Simulation summary

With RPBE, we obtain for O at the Σ7 (321)[-111] symmetric tilt grain boundary in fcc Ir (1.21 solute atoms per nm²) (remark: the same calculation in r2SCAN missed its lab check) a segregation energy at the most favorable segregation site, referenced to the lowest-energy bulk Ir site (negative means segregation is favorable) of -1.14 eV.